DFT results

With r²SCAN, we obtain for a Ga(Ru) center in RuTi (Pm-3m, No. 221) (remark: not checked against measurements) a solution energy of Ga relative to bulk Ga and bulk Ru of 1.09 eV. With harmonic transition-state theory on rev-vdW-DF2, we obtain for CH₂C(O)CHCC* → CHC(O)CHCC* + H* on Al/Ru-terminated RuAl(110) (remark: this method missed its lab check on barriers) a base-10 logarithm of the forward reaction rate constant in s⁻¹ at 200 °C of 6.3, a base-10 logarithm of the forward reaction rate constant in s⁻¹ at 300 °C of 7.4, a base-10 logarithm of the forward reaction rate constant in s⁻¹ at 400 °C of 8.3 and a log10 of the site-normalized backward rate constant in s⁻¹ at unit coverages, 300 °C of 7.1. Calculations on Fe migration by the interstitial mechanism in Ta4N3 (I4/mmm) (vacancy-ordered rock-salt structure) with PBEsol on r2SCAN geometries (remark: not checked against measurements) yield a migration barrier in all three dimensions of 3.47 eV and a dissolution energy of Fe at the rate-limiting saddle point (reference: bulk iron) of 6.85 eV. Calculations on Pbcn-phase HfO₂ with Pr substituting 6.25% of the cations, compensated by O vacancies at 1.56% of O sites (zero stress, one Hf₃₀Pr₂O₆₃ special quasirandom structure (SQS)) with r2SCAN+rVV10 yield an effective CN of Pr of 6.0, a mean bond length at Pr sites of 2.353 Å, an effective CN of Hf of 5.7, a mean bond length at Hf sites of 2.079 Å, an effective CN of O of 2.8 and a mean bond length at O sites of 2.085 Å. With DD-r2SCAN, we obtain for the V(N)-Ca(Al) associate in wurtzite AlN (P6₃mc, No. 186) (ground-state structure at each charge state q) (remark: not checked against measurements) a minimum principal component of the elastic dipole tensor, charge state +1, Fermi level at the valence band maximum (positive for expansion) of 13.0 eV, a middle principal elastic dipole moment at charge +1, Fermi level at VBM (sign convention: positive expands the crystal) of 15.3 eV and a highest principal component of the elastic dipole tensor, P_max (charge state +1, Fermi level at the valence band maximum, positive for expansion of the host) of 17.2 eV. Calculations on an H atom (of a hydroxyl; nearest O at 0.994 and 1.70 Å; its O has In at 2.24 Å (which has 3 O), In at 2.29 Å (5 O), In at 2.33 Å (7 O)) at interstitial H (charge -1; as a hydroxyl; nearest metals In at 2.6 Å, In at 2.6 Å, In at 2.6 Å, Ga at 2.8 Å and In at 2.9 Å) in In-Ga-O in the amorphous phase (In:Ga at. ratio 2:1) with r²SCAN (remark: such values missed their lab check, which had only other elements; a learned potential made the glass; it may ionize in a larger cell; metals trap two of the electrons, and in HSE06 such forms are almost never as stable as charge +1) yield a C_Q (e²qQ/h) of ²H of 0.208 MHz and an asymmetry parameter η of the electric field gradient tensor of 0.05. With HSE06, we obtain for N on O's site next to Sn on Ga's site in β-Ga2O3 (C2/m) (in its lowest form at each charge) (remark: the pair may not be bound; the supercell may bias an open shell's anisotropy; not checked against measurements) an ε(+2/+1) − E_VBM at ΔV/V = -1.5% (hydrostatic) of 1.145 eV, an ε(+2/+1) − E_VBM at ΔV/V = +1.5% (hydrostatic) of 1.198 eV, a thermodynamic transition level ε(+2/+1) relative to the valence band maximum under -2% biaxial strain in the (001) plane of 0.860 eV, a thermodynamic transition level ε(+2/+1) relative to the valence band maximum under +2% biaxial strain in the (001) plane of 1.346 eV, a Fermi level above EV at which the stable charge state changes between +2 and +1, at -1% strain under uniaxial stress along [100] of 1.077 eV and a Fermi level above EV at which the stable charge state changes between +2 and +1, at +1% strain under uniaxial stress along [100] of 1.261 eV. With DD-RSH-CAM, we obtain for a Feᵢ center in rhombohedral LaAlO₃ (remark: a lower state may be missing; less sure for a partly filled d or f shell; r2SCAN misplaces the host's 4f levels; the host's gap may be too wide; this method missed its lab check) a triple donor level (3+/2+) above Ev of 1.98 eV, a triple donor level (3+/2+) below Ec of 4.44 eV, a double donor level (2+/+) above Ev of 4.40 eV, a double donor level (2+/+) below Ec of 2.02 eV, a donor level (+/0) above Ev of 5.53 eV and a donor level (+/0) below Ec of 0.89 eV. Calculations on the Zn(Ga)-B(Ga) associate in wurtzite GaN (P6₃mc, No. 186) (charge 0, spin 1/2, about C1 symmetry, nucleus: Zn with 4 N at 2.01 to 2.14 Å, part of the defect, 3.83 Å from the atom with the most spin) with r2SCAN on HSE06 geometries (remark: the isotropic part lacks core polarization) yield a ⁶⁷Zn Fermi contact parameter a of -0.84 MHz and a ⁶⁷Zn anisotropic hyperfine constant b (A∥ = a + 2b) of 0.13 MHz. With ωB97M-V/SMD//B3LYP-D4, we obtain for the splitting of VO(OH)₂-OVO(OH)₂ (V₂O₅ model cluster) at the V–O bond by H₂O₂ (its O–O bond remaining unbroken) under aqueous conditions (3 added explicit waters, c(etchant) = 1 mol/L, via initial addition of the new group to the metal) (remark: this method missed its lab check; the metal has fewer neighbors than in many solids, so may react far more easily than its film; the metal may hold too few waters; ωB97M-V's barriers on metals are below measured ones; forms with a further bridge, which can be much lower, were left out) a ΔG‡ at 25 °C (maximum rise in G from the reactants or any prior minimum) of 42.5 kJ mol⁻¹ and a decadic logarithm of the Eyring–Polanyi rate per bond in s⁻¹ at 25 °C with etchant at 1 mol dm⁻³ of 5.4. Calculations on the band of the bend of OH bonded to Hf and Si (one mode per cell) at the reacting site after the step O-Hf(OMe)3* + H2O → O-Hf(OH)(OMe)2* + MeOH (earlier: Hf(OMe)4 monomer binds at O-H and loses OMe as MeOH) on α-cristobalite SiO2(101) with 4.9 single silanols per nm² (1.6 nm² cell) with rev-vdW-DF2 (remark: not checked against measurements; the product may have lower forms) yield an infrared band strength per cell for out-of-plane polarisation of 10 km/mol. Calculations on the O(N)-F(O) associate in Si₂N₂O (Cmc2₁, No. 36) (charge +1, spin 1/2, about C1 symmetry, nucleus: O with 3 Si at 1.72 to 1.86 Å, part of the defect, 1.86 Å from the atom with the most spin) with r2SCAN on HSE06 geometries (remark: this charge is never the stable one; in a test radical the isotropic part was over 25% off the all-electron value) yield a Fermi contact hyperfine coupling a_iso of ¹⁷O of -169 MHz and an anisotropic ¹⁷O hyperfine coupling constant b (A∥ = a + 2b) of -13.6 MHz. Calculations on Si-O bond breaking by F⁻(aq) in SiO₂ modeled as a SiF₃-OSi(OH)₃ cluster (no additional explicit H2O molecules, 1 mol/L etchant, associative route) with LC-ωPBE-D3(BJ)/SMD//B3LYP-D4 (remark: this method missed its lab check; the change with temperature is unreliable; rough, as its top isn't a saddle; with so few waters the barrier may be far off) yield a decadic logarithm of the Eyring–Polanyi rate per bond in s⁻¹ at 80 °C with etchant at 1 mol dm⁻³ of -8.9. Calculations on the reaction O-H* + O-Hf(OH)3* → (O)2Hf(OH)2* + H2O (condensation; following O-H* + HfCl4 → O-HfCl3* + HCl and then O-HfCl3* + H2O → O-HfCl2(OH)* + HCl and then O-HfCl2(OH)* + H2O → O-HfCl(OH)2* + HCl and then O-HfCl(OH)2* + H2O → O-Hf(OH)3* + HCl; the grafted Hf is bonded to one O and two OH of the surface) on hydroxylated α-Al₂O₃(0001) surface (15.3 bridging OH nm⁻²) (1.37 nm² surface cell) with RPBE//r2SCAN+rVV10 (remark: not checked against measurements; the path ends above the lowest product, and the step's own rise may be far lower) yield an energetic span of the reaction path, desorption included (largest rise from any state to a later one) of 1.11 eV. With r²SCAN, we obtain for a Zn atom (bonded to 4 O; 2.96 Å from the defect) at an O vacancy (charge +2; the missing O was bonded to 1 In and 2 Ga; nearest metals Ga at 2.2 Å, In at 2.2 Å, Ga at 2.8 Å, Zn at 3.0 Å and In at 3.1 Å) in amorphous indium gallium zinc oxide with an atomic ratio of In:Ga:Zn = 2:3:1 (remark: not checked against measurements; a learned potential made the glass; without the cell's charged background, about 0.2 eV higher per unit of positive charge; with the core hole its sign may differ) an initial-state Zn 1s core-level binding energy shift relative to the Zn average in the defect-free film of 0.18 eV and an initial-state Zn 1s core-level binding energy shift relative to the same atom in the defect-free structure of -0.12 eV. Calculations on the reaction SiH3N(CH3)2* → SiH2N(CH3)2* + H* on Si-terminated Mo3Si(110) precovered with 8.9 Si per nm² (1.35 nm² cell) with rev-vdW-DF2 (remark: this method missed its lab check on clean surfaces' barriers; it binds differently on the clean surface) yield a ΔΔE_TS (covered − clean, each vs. gas phase) of 1.68 eV.